Computed values

formula & symmetry & method & result & experiment \\
\hline
rhombohedral C$_4$H$_2$B$_3$N$_3$ & R3m & r2SCAN+rVV10 & shear modulus 97 GPa; Young's modulus 235 GPa & - \\
monoclinic CuNb2O6 & P21/c & r2SCAN & density 5.58 g/cm³; energy above competing phases 2 meV/atom; cohesive energy 6.17 eV/atom & CuNb2O6 (phase not stated): density = 5.6 g/cm³ \\
orthorhombic Al$_2$HfO$_5$ & Pbam & r2SCAN & density 6.77 g/cm³; energy above competing phases 77 meV/atom; cohesive energy 6.88 eV/atom & - \\
tetragonal ZnV$_2$O$_4$ & I4$_1$/a & r2SCAN+U & density 5.16 g/cm³; energy above competing phases -46 meV/atom & ZnV2O4 (Fd-3m): density = 5100 kg/m³ \\